First-principles data

germanium migrating along Si⁰-Si²⁺-O (entry 12, with 2.34 Å Si-Si bond and 138° Si-O-Si angle) at the model B interface between (001) silicon and SiO₂ at a strain of -5.0% was studied in PET-MAD (a learned potential), where its E_f (relative to the atom in c-Si) equals 3.18 eV and its ΔE of the hop equals 0.297 eV.
Within BEEF-vdW (Quantum ESPRESSO), O₂ interacting with a clean Pt(111) slab is found to have an O₂ dissociation activation energy E_a of 0.00 eV, an adsorption energy of dissociatively adsorbed O₂ of -1.87 eV and a surface work function (WF) before interaction with the incident O₂ of 5.91 eV.
adsorbed oxygen on a single-layer Ti skin on Ag(111) was studied in PET-MAD (a learned potential), where its E_ad of O at 1/4 ML coverage equals -7.02 eV, its differential O chemisorption energy (1/4 → 1/2 ML) equals -6.95 eV, its differential O adsorption energy from 1/2 to 1 ML equals -6.14 eV and its perpendicular O vibrational frequency at 1/4 ML equals 454 cm-1.
Within PET-MAD (a learned potential), a Σ5(210) GB in Cu with interstitial S at site 3 is found to have an energy of segregation per defect of -1.03 eV and an excess volume per unit grain boundary area of 1.27 Å.
Within the mean of r2SCAN and BEEF-vdW, oxygen on a monolayer of Pd on Ru(0001) at +3% strain is found to have an E_ad of O at 1/4 ML coverage of -0.826 eV, a differential O chemisorption energy (1/4 → 1/2 ML) of -0.377 eV, a differential O adsorption energy from 1/2 to 1 ML of 0.831 eV, a work function shift at 1/4 ML coverage of 0.92 eV, a perpendicular O vibrational frequency at 1/4 ML of 426 cm-1 and an energy change ΔE for reversing the order of the top two layers beneath an oxygen adlayer of -0.032 eV atom⁻¹.
Within PET-MAD (a learned potential), oxygen on Be(0001) at -1.5% strain is found to have an E_ad of O at 1/4 ML coverage of -4.41 eV, a differential O chemisorption energy (1/4 → 1/2 ML) of -4.24 eV, a differential O adsorption energy from 1/2 to 1 ML of -2.25 eV and a perpendicular O vibrational frequency at 1/4 ML of 502 cm-1.
the Ru (10-13) GB substitutionally co-doped with S (loose site) and O (tight site) was studied in PET-MAD (a learned potential), where its energy of segregation per defect equals -0.555 eV, its grain boundary excess energy equals -0.176 J/m² and its excess volume per unit grain boundary area equals 1.16 Å.
oxygen on a monolayer of Pt on Pd(111) was studied in r2SCAN (VASP, four layers), where its E_ad of O at 1/4 ML coverage equals -1.25 eV, its differential O chemisorption energy (1/4 → 1/2 ML) equals -0.495 eV, its differential O adsorption energy from 1/2 to 1 ML equals 0.711 eV and its work function shift at 1/4 ML coverage equals 0.077 eV.